Formula & Space group & Case & Theory & Magnetization M [μB per atom] \\
\hline
Ca2RuTaO6 & P4/mmm & fixed Sr2RuTaO6 cell & PBE & 0.1 \\